Computed values

1. melt-quenched amorphous InGaZnO₄ (quench rate 270 K/ps), Ga atom (bonded to 5 O; 3.53 Å from the defect) at interstitial H (charge +1; as a hydroxyl; nearest metals Zn at 2.6 Å, In at 2.6 Å, In at 2.7 Å, Ga at 3.4 Å and Ga at 3.4 Å): DFT-r2SCAN (remark: such values missed their lab check; a learned potential made the glass) ⁷¹Ga quadrupolar coupling constant C_Q -12.5 MHz, quadrupolar asymmetry 0.26
2. hydroxylated monoclinic HfO2(-111), with 2.3 terminal OH and 2.3 bridging OH per nm², N atom (in C10H24MoN3; bonded to C and Mo, and to Hf of the surface) of the adsorbed product of the step O-H* + Mo(NtBu)2(NMe2)2 → O-Mo(NtBu)2(NMe2)* + HNMe2, coverage 0.76 per nm²: HSE06 ΔSCF on r²SCAN+rVV10 geometries (remark: its lab check passed, but had no case like this; the product may have lower forms) N 1s XPS binding energy referred to the vacuum level of the surface before adsorption and calibrated to a single measured peak 402.04 eV
3. gaseous BHI⁺, singlet, cation of: hydridoiodoboron: ωB97X-D3(BJ) r(B-H) 1.176 Å, r(B-I) 1.933 Å, H–B–I angle 180 deg
4. α-quartz SiO2 (space group P3221), As on Si's site next to N on O's site, charge +1, spin 1/2, about C1 symmetry, nucleus: O with 2 Si at 1.60 to 1.63 Å, 2.76 Å from the atom with the most spin: DFT-HSE06 ¹⁷O A-tensor eigenvalue of smallest magnitude 1.57 MHz, ¹⁷O A-tensor eigenvalue of intermediate magnitude 1.98 MHz, largest-magnitude principal value of the ¹⁷O hyperfine tensor -4.66 MHz, A_iso^core(¹⁷O) 1.59 MHz